Computed values

Task: estimate the r2SCAN molecular dynamics result for the recoil ejection of Hf from the surface of amorphous HfO2 after 0.8 per nm² O-to-2 F replacements on the bare surface (kick along the outward normal to the Hf atom, which has 5 Hf-O and 1 Hf-F bonds to the surface and lies 1.08 Å below the highest atom, 1.19 nm² cell at 0 K, one trajectory after a recoil of 19.77 eV, the departing fragment being the kicked atoms with any ligands that hung on them, less any that have broken away) (remark: a learned potential made the glass).
Answer: height gained by the departing fragment at t = 12.97 fs 0.59 Å, height gained by the departing fragment at t = 23.71 fs 1.03 Å, height gained by the departing fragment at t = 37.94 fs 1.56 Å, height gained by the departing fragment at t = 51.05 fs 2.01 Å, height gained by the departing fragment at t = 67.38 fs 2.55 Å and height gained by the departing fragment at t = 84.94 fs 3.04 Å

Q: What does r2SCAN molecular dynamics give for the recoil ejection of SiCl(OH) from the surface of Cl-substituted α-quartz SiO2(0001) (9.7 geminal silanols nm⁻² before, 0.7 nm⁻² OH → Cl) (kick along the outward normal to the group SiCl(OH) as a whole, which has 2 Si-O bonds to the surface and whose Si lies 1.60 Å below the highest atom, 1.44 nm² cell at 0 K, one trajectory after a recoil of 21.83 eV, the departing fragment being the kicked atoms with any ligands that hung on them, less any that have broken away)?
A: The height gained by the departing fragment at t = 91.42 fs is 3.51 Å.

Q: What does r2SCAN molecular dynamics give for the recoil ejection of InF from the surface of initially bare amorphous InGaZnO4, then with 3.4 HF per nm² added (kick along the outward normal to the group InF as a whole, which has 4 In-O bonds to the surface and whose In lies 1.92 Å below the highest atom, 1.16 nm² cell at 0 K, one trajectory after a recoil of 13.99 eV, the departing fragment being the kicked atoms with any ligands that hung on them, less any that have broken away) (remark: a learned potential made the glass)?
A: The height gained by the departing fragment at t = 11.8 fs is 0.52 Å, the height gained by the departing fragment at t = 23.8 fs is 1.01 Å, the height gained by the departing fragment at t = 37.3 fs is 1.50 Å, the height gained by the departing fragment at t = 53.8 fs is 2.05 Å, the height gained by the departing fragment at t = 70.3 fs is 2.50 Å and the height gained by the departing fragment at t = 92.8 fs is 3.02 Å.

Q: What does r2SCAN molecular dynamics give for the recoil ejection of AlF from the surface of fluorinated α-Al2O3(0001), with 15.3 bridging F per nm², then modified (O replaced by 2 F: 0.7 per nm²) (kick along the outward normal to the group AlF as a whole, which has 3 Al-F bonds to the surface and whose Al lies 1.63 Å below the highest atom, 1.37 nm² cell at 0 K, one trajectory after a recoil of 17.78 eV, the departing fragment being the kicked atoms with any ligands that hung on them, less any that have broken away)?
A: The height gained by the departing fragment at t = 77.67 fs is 3.54 Å and the height gained by the departing fragment at t = 104.21 fs is 4.02 Å.

Task: estimate the r2SCAN molecular dynamics result for the recoil ejection of ZrF from the surface of fluorinated monoclinic ZrO2(-111) surface with 18.0 F atoms per nm² (kick along the outward normal to the group ZrF as a whole with ligands that it shared with its neighbours, which has 3 Zr-O, 3 Zr-F and 1 F-Zr bonds to the surface and whose Zr lies 2.30 Å below the highest atom, 1.33 nm² cell at 0 K, one trajectory after a recoil of 17.5 eV, the departing fragment being the kicked atoms with any ligands that hung on them, less any that have broken away) (remark: may be off, as the trajectory didn't conserve energy well).
Answer: height gained by the departing fragment at t = 94.34 fs 3.50 Å, height gained by the departing fragment at t = 121.93 fs 4.02 Å, height gained by the departing fragment at t = 156.41 fs 4.52 Å, height gained by the departing fragment at t = 216.1 fs 5.00 Å, height gained by the departing fragment at t = 278.72 fs 5.51 Å and height gained by the departing fragment at t = 326.72 fs 6.03 Å